Calculated properties

PBEsol run on Σ9 [1-10] (771)//(-5-57) asymmetrical tilt boundary in FCC Rh (remark: the same calculation in r2SCAN missed its lab check) finished: EGB = 1.437 J m-2
PBEsol run on the asymmetric 38.8° grain boundary (-8 -11 10)/(16 -5 -2) (Σ95) in CsCl-type RuAl (remark: not checked against measurements) finished: EGB = 1.79 J m-2